BaZnOS (barium zinc oxysulfide) (Cmcm), (1 5 0) face by r2SCAN => specific surface energy 0.57 J/m^2
Ag2Nb2O7 (R3m), (02-21) face by r2SCAN => specific surface energy 0.76 J/m^2
Ti2RuIr2GeSi (I2_12_12_1), (1 0 3) face by r2SCAN (remark: may be polar) => specific surface energy 2.34 J/m^2
ZrGa2-type TiAl2, (3 1 1) face by r2SCAN => specific surface energy 1.62 J/m^2
Y3Cd2Ga4Ge2 (P-3m1), (01-13) face by r2SCAN => specific surface energy 0.90 J/m^2
La2(CN2)3 (C2/m), (1 0 0) face by r2SCAN => specific surface energy 0.43 J/m^2
Ti3O (P6_222), (20-23) face by r2SCAN => specific surface energy 2.17 J/m^2
PtIn (P6/mmm), (0001) face by r2SCAN => specific surface energy 1.07 J/m^2
Cr9Si2O15(CH3)2(BO3) (P-3), (0001) face by r2SCAN+U+rVV10 => specific surface energy 0.18 J/m^2
Ca2Pd7Al (P4/mmm), (0 0 1) face by r2SCAN => specific surface energy 1.19 J/m^2
ordered Mg1.5Zn0.5SbN3 (P2_1), (0 0 1) face by r2SCAN+rVV10 => specific surface energy 1.47 J/m^2
Ti9S28 (P321), (0001) face by r2SCAN+rVV10 => specific surface energy 0.30 J/m^2
LiGdHg10Se4S8 (P1), (1 0 1) face by r2SCAN+rVV10 => specific surface energy 0.37 J/m^2
Zn8(SeO5)(SeO4)7 (P1), (11-1) surface by r2SCAN (remark: may be polar) => specific surface energy 0.46 J/m^2
Cd14GeTe16 (Pmm2), (1 0 0) face by r2SCAN+rVV10 (remark: may be polar) => specific surface energy 0.46 J/m^2
YNiSi3 (Cmmm), (1 0 1) face, ISPIN = 1 by r2SCAN => specific surface energy 1.57 J/m^2
Ni(NO3)2 (R-3), (0001) surface by r2SCAN+U+rVV10 => specific surface energy 0.15 J/m^2
half-Heusler ZrNiSb, (1 1 1) face, ISPIN = 1 by r2SCAN => specific surface energy 1.22 J/m^2
Pd3Pb3Bi4 (Cmcm), (0 6 1) face by r2SCAN+rVV10 => specific surface energy 0.64 J/m^2
W3Te2Se4 (Cm), (0 1 1) face by r2SCAN+rVV10 => specific surface energy 0.87 J/m^2
LiPt2Al (I4/mmm), (1 1 2) face by r2SCAN+rVV10 => specific surface energy 1.77 J/m^2
ErMgAu (P-62m), (21-31) face by r2SCAN => specific surface energy 1.19 J/m^2
ScFeCo (Imma), (1 2 1) face by r2SCAN => specific surface energy 2.15 J/m^2
TiFeNi4Al2 (P4/mmm), (1 0 1) face by r2SCAN => specific surface energy 2.25 J/m^2
ordered Ga0.5Al0.5Sb (R3m), (01-18) face by r2SCAN => specific surface energy 0.61 J/m^2
NiPd2Te2 (P2_1/m), (0 0 1) face, ISPIN = 1 by r2SCAN => specific surface energy 0.46 J/m^2
ordered Ba0.5Sr0.5SnSe2 (P2), (0 0 1) face by r2SCAN+rVV10 => specific surface energy 0.30 J/m^2
Co2NiGe3 (Cmmm), (0 0 1) face by r2SCAN => specific surface energy 1.34 J/m^2
MgBeSe2 (Pna21), (120) surface by r2SCAN => specific surface energy 0.47 J/m^2
Mg2Ni3Pt (Cmcm), (110) surface by r2SCAN => specific surface energy 1.61 J/m^2
CsBeVO4 (F-43m), (1 1 1) face by r2SCAN => specific surface energy 0.48 J/m^2
Mg2SnSeI4 (Cmcm), (0 1 0) face by r2SCAN => specific surface energy 0.02 J/m^2